According to transition-state theory on HSE06-D3(BJ)//r²SCAN+rVV10, the reaction [C4H10O3Si]H* + HfCl4 → [C4H10O3Si]HfCl3* + HCl at a full inhibitor layer of butyltrihydroxysilane (bound by Si(nBu)(OH)3 + OH* → SiC4H11O3* + H2O; 4.2 per nm²), less one molecule per cell, on amorphous HfO2 with 6.7×10¹⁴ OH/cm² (1.19 nm² cell, gas at 10 Pa) (remark: not checked against measurements; an unconfirmed saddle; one patch of a glass that a learned potential made; the reference layer relaxed to a lower form; with estimated vibrations) has a log10[k(250 °C)/s⁻¹] for the adsorbed precursor state reacting of 0.4.

At the transition-state theory on ωB97M-V//r²SCAN+rVV10 level, the reaction O-H* + CoCp(CO)2 → O-Co(CO)2* + CpH (CoCp(CO)2 = dicarbonyl(cyclopentadienyl)cobalt) at a full inhibitor layer of (dimethylamino)trimethylsilane (bound by SiMe3(NMe2) + H* → SiC3H9* + C2H7N; 2.8 per nm²), less one molecule per cell, on amorphous SiO2 with 4.1×10¹⁴ OH/cm² (1.45 nm² cell, gas at 10 Pa) (remark: not checked against measurements; one patch of a glass that a learned potential made; the slab has a lower form; with estimated vibrations) shows a base-10 logarithm of the per-site net rate in s⁻¹ at 150 °C, assuming no competing reactions of -22.6, a base-10 logarithm of the per-site net rate in s⁻¹ at 250 °C, assuming no competing reactions of -18.4 and a base-10 logarithm of the per-site net rate in s⁻¹ at 350 °C, assuming no competing reactions of -15.5.

At the transition-state theory on rev-vdW-DF2//r²SCAN+rVV10 level, the reaction Hf(NMe2)4 → C8H23HfN4* + H* (by C-H scission; Hf(NMe2)4 = tetrakis(dimethylamido)hafnium) at a full inhibitor layer of phenol (bound by phenol → C6H5O* + ½ H2; 2.7 per nm²) on pristine W(110) (1.48 nm² cell, gas at 10 Pa) (remark: not checked against measurements; a product has no bond to the surface, and might desorb; assumes that the H is carried off; with estimated vibrations) shows a base-10 logarithm of the per-site net rate in s⁻¹ at 150 °C, assuming no competing reactions of -5.7, a base-10 logarithm of the per-site net rate in s⁻¹ at 250 °C, assuming no competing reactions of -5.9 and a base-10 logarithm of the per-site net rate in s⁻¹ at 350 °C, assuming no competing reactions of -6.0.

At the transition-state theory on rev-vdW-DF2//r²SCAN+rVV10 level, the reaction Ru(chd)(CO)3 → C9H7O3Ru* + H* (by C-H scission, on the surface's metal atoms; Ru(chd)(CO)3 = tricarbonyl(1,3-cyclohexadiene)ruthenium) at a full inhibitor layer of ethanol (bound by EtOH → C2H5O* + ½ H2; 6.7 per nm²) on bare (100) face of TiN (1.78 nm² cell, gas at 10 Pa) (remark: not checked against measurements; from a constrained structure, not a true saddle; its electronic state is in doubt; with estimated vibrations) shows an Arrhenius parameter Ea for the rate constant from the adsorbed state at 250 °C of 3.52 eV and a log10[k(250 °C)/s⁻¹] for the adsorbed precursor state reacting of -21.6.